Simulation summary

## beryllium monoxide (#186), WZ, [0001] tension, other σij = 0
r²SCAN results
shortest interatomic distance d(Be–O) at the highest stress for pairs that were neighbours before straining: 1.63 Å
length of the longest original Be–O bond at the stress maximum: 1.87 Å